crystal & space group & system & functional & result \\
\hline
Ge$_2$Ni$_6$Si & P$\bar{6}$2m & -1% biaxial strain in the (0001) plane & GGA-PBEsol & a-axis lattice constant 6.306 Å; lattice constant c 2.963 Å; theoretical density 8.551 g/cc; average nearest-neighbor distance 2.315 Å; distance from nickel to the closest atom in its first coordination shell 2.259 Å; longest center-to-vertex distance in the Ni coordination polyhedron 2.963 Å \\
Nb-V-Au compound NbVAu$_8$ & Cmmm & - & DFT-LDA & magnetic moment 0.0 Bohr magnetons per atom \\